Computed values

r2SCAN+U predicts that ZnFeO(PO4) (Cc, #9) has a b-axis electron effective mass of 41 m_e.

hybrid DFT (HSE06) predicts that Sr2CuRhO6 (I4/m, #87) has a calculated band gap of 0.00 eV.

DFT (r2SCAN) gives La6SnGe (P4/mmm) a position of the reflectivity dip of 460 nm and a reflectance at the local minimum of the reflection spectrum of 53 %.

DFT (r2SCAN) predicts that Y3IrB7 (Cmcm) has a plasma frequency ωp of 2.27 eV, a Fermi-surface rms average of vF of 3.26 ×10⁵ m/s, a ρ0λ product of 32.6 ×10⁻¹⁶ Ω m², a min. plasma freq. of 2.04 eV, a Drude plasma energy (maximum over directions) of 2.59 eV and an electrical resistivity times electron mean free path (ρ·λ) for transport along the best axis of 25.1 ×10⁻¹⁶ Ω m².

DFT (r2SCAN) gives Pb8Cd(BO3)6 (R-3, #148) an elastic stiffness C11 of 70.4 GPa, an elastic stiffness C12 of 29.8 GPa, an elastic stiffness C13 of 30.2 GPa, an elastic stiffness C33 of 49.4 GPa, an elastic stiffness C44 of 8.2 GPa and an elastic stiffness C14 of 4.6 GPa.

r2SCAN+rVV10 gives C14H15NO (Pc, #7) a calculated Eg^dir of 3.59 eV.

DFT (r2SCAN) predicts that Sc4RhPt5 (C2/m, #12) has a calculated Eg^SOC of 0.00 eV.

r2SCAN+U predicts that Ba2Ni3F10 (C2/m, #12) has a total magnetic moment per atom of 0.00 μ_B/atom.

r2SCAN+rVV10 predicts that C20H20F4N8O10 (P-1, #2) has a mean Bader charge on carbon atoms of 1.00 e, a mean Bader charge on hydrogen atoms of 0.28 e, a mean Bader charge on oxygen atoms of -1.22 e, a mean Bader charge on nitrogen atoms of -1.34 e and a mean Bader charge on fluorine atoms of -0.68 e.

DFT (r2SCAN) gives VPd5Pt2 (Pbam, #55) a DOS at the Fermi level (SOC included) of 0.96 per eV per atom.

r2SCAN+rVV10 gives TlCaSBr (R3m, #160) a closest Ca–S contact distance of 2.78 Å, a closest Ca–Br contact distance of 2.95 Å and a closest Tl–S contact distance of 3.02 Å.

DFT (r2SCAN) predicts that CaGe(PO4)2 (C2/c, #15) has a r²SCAN bandgap excluding SOC of 5.23 eV.

r2SCAN+U+rVV10 gives V3SeCl7 (Cm) a ΔHf of -1.37 eV/atom.

r2SCAN+rVV10 gives Cs6NiSi2S8 (P-1, #2) an electron band mass of 2.40 m_e.

DFT (r2SCAN) predicts that Cu2AuInS4 (I-42m) has a Cu 3d PDOS per atom integrated over occupied states of 9.6, a Cu 3d-band center vs. EF (occupied states) of -2.38 eV, an Au 5d PDOS per atom integrated over occupied states of 9.5, an Au 5d-band center vs. EF (occupied states) of -3.81 eV, an In 5s PDOS per atom integrated over occupied states of 1.0 and an In 5s-band center vs. EF (occupied states) of -6.76 eV.

DFT (r2SCAN) predicts that Pt2VAl (P4/mmm, #123) has a N(EF) of 0.32 per eV per atom.